Calculated properties

r2SCAN+rVV10, from the Fermi surface gives Ta₈Co (I4/mmm, no. 139) a mean plasma energy ħω_p of 5.00 eV.
DFT-r2SCAN gives Ta₃SiN₂ (P6₃/mmc, no. 194) a mean atomic volume of 12 Å3/atom.
DFT-r2SCAN predicts that Pa3Al (I4/mmm) has a magnetic moment per atom of 0.0 μB/atom.
DFT-r2SCAN predicts that La2Y2Rh3 (C2/m) has a crystallographic density D_x of 7.34 g/cc, an energy relative to the most stable decomposition products of 79 meV/atom, an E_coh per atom of 5.32 eV per atom and a density of states at the Fermi energy of 0.62 per eV per atom.
DFT-r2SCAN gives LaZnAl (P6₃mc, no. 186) a magnetic moment per atom of 0.0 μB/atom.
DFT-r2SCAN predicts that NiTa₈C₄S₈ (P3̄m1, no. 164) has a mean atomic volume of 16 Å3/atom.
DFT-r2SCAN predicts that Sc₃Ru₂Au (P3̄m1, no. 164) has a ΔE_f of -0.7 eV per atom.
DFT-r2SCAN predicts that MgTi₄N₅ (I4/m, no. 87) has a root-mean-square band velocity at E_F of 5.97 10⁵ m/s, an a-axis plasma frequency of 4.23 eV, an ω_p (E ∥ b) of 4.23 eV and an ω_p,c of 6.35 eV.
DFT-r2SCAN gives the (100) ZrTaC₂ surface (I4₁/amd, no. 141) a workfunction of 3.2 eV.
r2SCAN0 predicts that YZrF7 (P21) has a mean atomic volume of 15 Å3/atom.
r2SCAN+rVV10 gives the (101) MgGa₂SiN₄ surface (I4̄2m, no. 121) a specific surface energy of 2.8 J/m^2.
DFT-r2SCAN predicts that the (130) surface of ThGe2 (Cmcm) has a specific surface energy of 1.0 J/m^2.
DFT-r2SCAN gives Ba₆Mg₂₃ (Fm3̄m, no. 225) (element: Ba) a calculated electronic band gap of the fully Ba-deintercalated structure of 0.00 eV.
DFT-r2SCAN gives the (410) surface of MgCuSb (Pnma) a VBM depth below vacuum of 4.3 eV.
DFT-r2SCAN gives Y₃Ir₃Zn (Cmcm, no. 63) a magnetic moment per atom of 0.0 μB/atom.
r2SCAN+DMFT at 600 K with a fixed double counting, paramagnetic, with an assumed rate for phonons predicts that MnFe₂Ga₃ (P4/mmm, no. 123) (double counting: fixed, bands: r2scan, kelvin: 600) has an electrical resistivity at 600 K from dynamical mean-field theory of 156 μΩ·cm and a S(600 K) from paramagnetic DMFT of -4 μV K⁻¹.
DFT-r2SCAN predicts that Li₁₃Ag₃ (Pm3̄m, no. 221) has an incompressibility of 22 GPa.
r2SCAN+U predicts that the (0001) surface of NaNiIO6 (P312) (no spin) has a specific surface energy of 1.6 J/m^2.
r2SCAN+rVV10 predicts that MgHg₂Se₃ (Imm2, no. 44) has a G of 14 GPa and an elastic modulus of 38 GPa.
optB86b-vdW predicts that AlSiCN (P3m1, no. 156) has a crystallographic density D_x of 3.20 g/cc and an energy relative to the most stable decomposition products of 39 meV/atom.
DFT-r2SCAN predicts that V₄AlC₃ MAX phase (P6₃/mmc, no. 194) has a λ⟨ω²⟩ (r2SCAN, with any SOC correction) of 486 meV² and a logarithmic moment ω_log of the Eliashberg spectral function at the r2SCAN level, after any spin-orbit correction of 37.1 meV.
r2SCAN+rVV10, from the Fermi surface gives CaHgSn (P6₃mc, no. 186) a mean plasma energy ħω_p of 1.61 eV.
r2SCAN+U+rVV10 predicts that Sr₂VBr₆ (C2/m, no. 12) (remark: the magnetic order is undecided) has a magnetic moment per atom of 0.3 μB/atom.
DFT-HSE06 gives Y₅AuTe₄ (I4/m, no. 87) a ΔE_f of -1.4 eV per atom.
the Bethe-Salpeter equation for an X-ray absorption spectrum (on r2SCAN's bands) gives rubidium hydrogen selenate (RbHSeO₄) (P2₁2₁2₁, no. 19) (remark: at one of O's 4 sites) a BSE absorption cross-section at the first O K-edge peak of 3.28 Mb.
DFT-r2SCAN gives the (0001) Rh₃CuAl₂ surface (P3̄m1, no. 164) a specific surface energy of 2.5 J/m^2.
DFT-r2SCAN gives Ba₃MoO₆ (P2₁/c, no. 14) a crystallographic density D_x of 5.94 g/cc, an energy relative to the most stable decomposition products of 22 meV/atom and an E_coh per atom of 5.65 eV per atom.
linear response in r2SCAN gives Sc4TiN5 (I4/mmm) an electron-phonon interaction constant λ of 0.40.
DFT-r2SCAN gives Ca₃Ga₃Al (Imm2, no. 44) (spin-orbit: if heavy) a line resistivity at 8 nm linewidth and 300 K (square cross-section, r2SCAN with any spin-orbit coupling correction) of 34.8 μΩ·cm.
DFT-HSE06 predicts that La₂(CN₂)₃ (C2/m, no. 12) has a calculated minimum vertical gap between the valence and conduction bands of 3.83 eV.
perturbation theory (r2SCAN) predicts that AgGa2AsSe2 (I-4m2) has an optical dielectric constant (AMSET input) of 9.5.
DFT-r2SCAN gives the (0001) Ho₆WO₁₂ surface (R3̄, no. 148) a specific surface energy of 0.9 J/m^2.